Simulation summary

4H-SiC [P6_3mc, no. 186], carbon–phosphorus complex (C_i–P_Si), 4H polytype, charge 0, spin 1/2, on the hexagonal site of Si, about Cs symmetry, nucleus: C with 4 Si at 1.85 to 1.91 Å, 2.67 Å from the atom with the most spin, mean of 2 alike; DD-PBE0 on HSE06 geometries; A_iso(¹³C): 20.4 MHz; dipolar part of the ¹³C hyperfine interaction, (A∥ − A_iso)/2: 2.38 MHz; integrated spin magnetization in the atom's Voronoi volume: 0.022 electrons